First-principles data

* FeCo2PdNi4 in P-4m2, No. 115, neutral Fe-on-Ni antisite defect (next to 4 Co, 4 Ni and 4 Pd), 32-atom supercell, elemental reference states: r²SCAN+rVV10 defect formation energy -0.33 eV
* Zr3Pd2Zn in P4mm, neutral Zn vacancy, 24-atom cell, from the pure elements: r2SCAN defect formation energy 1.62 eV
* Hf6NbC7 in R-3m, No. 166, neutral interstitial O, 42-atom supercell, elemental reference states: HSE06 (remark: doubtful: it includes the strain energy of another functional's geometry) defect formation energy 1.21 eV
* HfV2WO10 in P4, No. 75, neutral interstitial O, 28-atom supercell, elemental reference states: mBEEF (remark: doubtful: it includes the strain energy of another functional's geometry) defect formation energy 0.43 eV
* ordered Mg0.4Hg0.2Zn0.4Se in Cm, No. 8, neutral Se vacancy (next to 3 Hg and 1 Mg), 30-atom supercell, elemental reference states: PBEsol defect formation energy 1.63 eV
* Au8Cu in I4/mmm, No. 139, neutral interstitial O, 27-atom simulation cell, Cu-rich chemical potentials: WC (remark: doubtful: it includes the strain energy of another functional's geometry) defect formation energy 0.99 eV
* Sr2Pt3InGe4 in P-4m2, No. 115, neutral Pt vacancy (5-fold site), 30-atom supercell, elemental reference states: AM05 (remark: doubtful: it includes the strain energy of another functional's geometry) defect formation energy 2.08 eV
* Ta2Pd in P4/nmm, neutral Ta vacancy (next to 1 Pd and 13 Ta), 24-atom cell, Ta-rich: PBEsol defect formation energy 3.46 eV
* Ti3InO in Cmcm, neutral Ti vacancy (15-fold site), 30-atom cell, from the pure elements: r2SCAN defect formation energy 1.87 eV
* In4Ga3Sb7 in R3, No. 146, neutral Sb vacancy (site 1 of 3), 28-atom supercell, elemental reference states: r²SCAN+D3(BJ) defect formation energy 2.77 eV
* ordered HgS0.25Se0.5Te0.25 in I-42m, No. 121, neutral Se vacancy, 32-atom supercell, elemental reference states: r2SCAN defect formation energy 1.36 eV
* Na2MnSiSe4 in P-4, No. 81, neutral Mn vacancy (site 2 of 2), 32-atom supercell, elemental reference states: MS1 (remark: doubtful: it includes the strain energy of another functional's geometry) defect formation energy 2.63 eV
* ordered Sn0.25Si0.75 in Pmmn, No. 59, neutral Si-on-Sn antisite defect, 32-atom simulation cell, Sn-rich chemical potentials: WC (remark: doubtful: it includes the strain energy of another functional's geometry) defect formation energy -0.32 eV
* CaPd7 in Fm-3m, neutral Pd vacancy (next to 12 Pd), 32-atom cell, Pd-rich: PET-MAD-S 1.6 (machine-learned potential) defect formation energy 2.14 eV
* Sc4CN in P2/m, No. 10, neutral N vacancy, 24-atom supercell, elemental reference states: HSE06 (remark: doubtful: it includes the strain energy of another functional's geometry) defect formation energy 4.57 eV
* Sc4Ga3Si in Pmm2, neutral Si vacancy, 32-atom cell, from the pure elements: r²SCAN+SOC defect formation energy 2.83 eV
* Ba3InSe4Cl in I4/mcm, No. 140, neutral Ba vacancy (14-fold site), 36-atom supercell, elemental reference states: PET-OMat-S (machine-learned potential) defect formation energy 6.11 eV
* Zr2RuPt3Si4 in P-4m2, neutral Pt vacancy (5-fold site), 30-atom cell, from the pure elements: HSE06 (remark: doubtful: it includes the strain energy of another functional's geometry) defect formation energy 3.70 eV
* MgSc4Ir2Cu in R-3m, No. 166, neutral Cu vacancy, 32-atom supercell, elemental reference states: PBEsol defect formation energy 0.54 eV
* InGa2PAs2 in Cm, neutral P vacancy, 36-atom cell, from the pure elements: PBEsol defect formation energy 2.72 eV
* Mg3Y4Ir in P4/mmm, No. 123, neutral Y vacancy (14-fold site), 32-atom supercell, elemental reference states: r²SCAN+SOC (remark: doubtful: it includes the strain energy of another functional's geometry) defect formation energy 1.77 eV
* Ti4VO8 in C2/m, No. 12, neutral Ti vacancy (site 3 of 3), 26-atom supercell, elemental reference states: PBEsol (remark: doubtful) defect formation energy 3.39 eV
* ordered GaP0.375As0.375Sb0.25 in Amm2, No. 38, neutral Ga vacancy (next to 4 P), 32-atom supercell, elemental reference states: HSE06 (remark: doubtful: it includes the strain energy of another functional's geometry) defect formation energy 4.63 eV
* RbAg3Se2 in C2/m, neutral Ag-on-Rb antisite, 36-atom cell, from the pure elements: r2SCAN defect formation energy 3.12 eV